First-principles data

Crystal & Case & Functional & Remark & C_Q(¹⁷O) [MHz] \\
\hline
low-density a-InGaZnO$_{4}$ model with ρ = 4.75 g·cm⁻³ & O atom (bonded to 2 In and 1 Zn at 1.89 to 2.23 Å), pristine, quenched model 6 & r²SCAN with semicore states & such values missed their lab check; a learned potential made the glass & 5.15 \\